Simulation summary

| compound | space group | theory | result |
|---|---|---|---|
| Al5PAsSb3 | R3m | PBEsol | hole effective mass (harmonic mean over directions) 0.208 mₑ |
| CdHgSe2 | P-4m2 | HSEsol | theoretical minimum direct energy gap 0.617 eV |